Calculated properties

barium metatantalate (P4/mmm) / r2SCAN / formation energy -3.2 eV per atom
Li6ReO6 (P-1) / r2SCAN / cell volume per atom 9 Å3/atom